Simulation summary

Compound & Space group & System & Method & Remark & Result \\
\hline
α-Al$_2$O$_3$ & R$\bar{3}$c & point defect Co$_\text{i}$, global-minimum configuration found for each charge state & DD-r2SCAN & not checked against measurements & defect relaxation volume in charge state +1 at E$_F$ = E$_{VBM}$ 9.9 Å^3; V$_{rel}$ (q = +1, E$_F$ = CBM) 17.9 Å^3 \\
wurtzite AlN & - & point defect Mg$_\text{i}$, most stable configuration on the diffusion path & r2SCAN & a rival form or path lies close; not checked against measurements & defect relaxation volume in charge state +2 at E$_F$ = E$_{VBM}$ 9.8 Å^3; V$_{rel}$ (q = +2, E$_F$ = CBM) 23.3 Å^3 \\
4H-SiC & - & point defect B$_\text{i}$, global-minimum configuration found for each charge state & r2SCAN & not checked against measurements & defect relaxation volume in charge state +2 at E$_F$ = E$_{VBM}$ 3.1 Å^3; V$_{rel}$ (q = +2, E$_F$ = CBM) 3.8 Å^3; formation energy shift per percent of tensile biaxial (001) strain, q = +2, at E$_F$ = E$_V$ -68 meV/%; ∂E$_{form}$/∂ε for [100] uniaxial loading with free lateral relaxation, tensile strain positive, charge +2, Fermi energy at the VBM -27 meV/% \\
diamond cubic Si & - & point defect Nb$_\text{i}$, global-minimum configuration found for each charge state & DD-r2SCAN & - & defect relaxation volume in charge state +2 at E$_F$ = E$_{VBM}$ 12.4 Å^3; V$_{rel}$ (q = +2, E$_F$ = CBM) 7.0 Å^3; formation energy shift per percent of tensile biaxial (001) strain, q = +2, at E$_F$ = E$_V$ -97 meV/%; ∂E$_{form}$/∂ε for [110] uniaxial loading with free lateral relaxation, tensile strain positive, charge +2, Fermi energy at the VBM -45 meV/% \\
monoclinic HfO2 & P21/c & W on Hf's site next to a vacancy of Hf, in its lowest form at each charge & DD-r2SCAN & not checked against measurements & defect relaxation volume in charge state -3 at E$_F$ = E$_{VBM}$ 3.8 Å^3; V$_{rel}$ (q = -3, E$_F$ = CBM) 0.1 Å^3 \\
β-Ga$_2$O$_3$ & - & point defect Re$_\text{Ga}$, global-minimum configuration found for each charge state & DD-r2SCAN & not checked against measurements & defect relaxation volume in charge state +1 at E$_F$ = E$_{VBM}$ 4.9 Å^3; V$_{rel}$ (q = +1, E$_F$ = CBM) 12.1 Å^3 \\
alpha-quartz SiO$_2$ & P3$_2$21 & point defect Pt$_\text{i}$, global-minimum configuration found for each charge state & HSE06 & energies and stresses disagree on it; not checked against measurements & defect relaxation volume in charge state +2 at E$_F$ = E$_{VBM}$ 10.4 Å^3; V$_{rel}$ (q = +2, E$_F$ = CBM) 44.1 Å^3 \\
hexagonal GaN & - & point defect Ga$_\text{N}$, global-minimum configuration found for each charge state & r2SCAN & not checked against measurements & defect relaxation volume in charge state -1 at E$_F$ = E$_{VBM}$ 19.6 Å^3; V$_{rel}$ (q = -1, E$_F$ = CBM) 13.9 Å^3; formation energy shift per percent of tensile biaxial (001) strain, q = -1, at E$_F$ = E$_V$ -291 meV/%; rate of change of the formation energy with uniaxial-stress tensile strain along [100], q = -1, Fermi energy at the valence band edge, lowest value over orientations -144 meV/%; formation energy change per unit tensile strain under [100] uniaxial stress, highest value over orientations, q = -1, E$_F$ at the valence band maximum -75 meV/% \\
zinc-blende GaP & F-43m & vacancy of Ga next to a vacancy of P, in its lowest form at each charge & HSE06 & not checked against measurements & Ω$_{rel}$ at q = 0 1.3 Å^3; slope of the defect formation energy versus biaxial strain in the (001) plane (tensile positive) for charge state 0 -8 meV/%; lowest slope of formation energy vs. tensile strain among defect orientations, uniaxial stress along [110], charge 0 -21 meV/%; highest slope of formation energy vs. tensile strain among defect orientations, uniaxial stress along [110], charge 0 13 meV/% \\
rutile GeO2 & P42/mnm & F on O's site, in its lowest form at each charge & HSE06 & not checked against measurements & defect relaxation volume in charge state +1 at E$_F$ = E$_{VBM}$ 1.9 Å^3; V$_{rel}$ (q = +1, E$_F$ = CBM) 10.3 Å^3; formation energy shift per percent of tensile biaxial (001) strain, q = +1, at E$_F$ = E$_V$ -39 meV/%; ∂E$_{form}$/∂ε for [100] uniaxial loading with free lateral relaxation, tensile strain positive, charge +1, Fermi energy at the VBM -11 meV/% \\